Calculated properties

Formula & System & Theory & Remark & Initial-state contribution to the mean oxygen 1s binding-energy shift from the same atoms in the absence of the defect [eV] \\
\hline
amorphous InGaZnO4 & 12 non-hydroxyl O atoms (those within 4 Å of the defect) at interstitial H (charge -1; as a hydroxyl; nearest metals Ga at 2.6 Å, Zn at 2.6 Å, Zn at 2.7 Å, In at 3.0 Å and Ga at 3.2 Å) & r²SCAN & not checked against measurements; a learned potential made the glass; it may ionize in a larger cell; metals trap two of the electrons, and in HSE06 such forms are almost never as stable as charge +1; includes a lasting rearrangement of the glass; without the cell's charged background, about 0.2 eV higher per unit of positive charge & -0.14 \\